Q: What does DFT-HSE06 give for a Ge dangling bond with three Ge back-bonds in the near-interface region of Ge(001) covered by HfO2 (0.7 Å into the Ge from interface 2, the lower (001) face of Ge against HfO2, total charge +1, reaction: Ge-H + H on an anion → bare Ge + H2) (remark: one path at one site in one model; the H2 is bound to the site; a doubtful saddle; no saddle lies above both ends; not checked against measurements)?
A: The energy of the transition state relative to the neutral dangling bond alone, H2 in the gas and a hole at the valence edge of Ge is 0.24 eV.

Task: estimate the HISS result for a Ge dangling bond (backed by three Ge) near the interface of GeO2 on Ge(001) (0.9 Å into the Ge from interface 1, total charge +1, reaction: Ge-H + H in a bond of the channel → bare Ge + H2) (remark: one path at one site in one model; an end point may not be fully relaxed; more than one step, with one saddle converged; not checked against measurements).
Answer: energy of the transition state relative to the neutral dangling bond alone, H2 in the gas and a hole at the valence edge of Ge 1.21 eV

Task: estimate the DFT-HSE06 result for a Ge dangling bond with three Ge back-bonds in the near-interface region of Ge(001) covered by SiO2 (0.7 Å into the Ge from interface 1, total charge +1, reaction: Ge-H + H on an anion → bare Ge + H2) (remark: one path at one site in one model; not checked against measurements).
Answer: energy of the transition state relative to the neutral dangling bond alone, H2 in the gas and a hole at the valence edge of Ge 0.72 eV and energy of the final state relative to the neutral dangling bond alone, H2 in the gas and a hole at the valence edge of Ge 0.41 eV